First-principles data

crystal; symmetry; experimental value; theory; remark; net magnetic moment [μB per atom]
HgSbP; C2; -; r2SCAN+rVV10; -; 0.00
ZrCrAs2; P-3m1; -; r2SCAN; -; 0.00
Mn3SnC; Pm-3m; saturation moment per atom 0.42 μB (perovskite, ferromagnetic, per Mn atom); r2SCAN; -; 0.00
Co(NO3)2·2H2O; P21/c; -; r2SCAN+U+rVV10; -; 0.00
Y11Rh4In9; Cmmm; -; r2SCAN; -; 0.00
Nd6RuO12; R-3; -; r2SCAN; 4f moments left out; 0.11
delafossite YCuO2; R-3m; -; r2SCAN+U; -; 0.00
MgCrVO4; Imma; -; HSE06; -; 0.14
CoAs2O4; P42/mbc; -; r2SCAN+U; -; 0.00
CsAsO3; Pbcm; -; HSE06; -; 0.00
LiFe6Ge5; R-3m; -; r2SCAN; -; 0.02
orthorhombic perovskite ytterbium chromite; -; -; HSE06; -; 0.00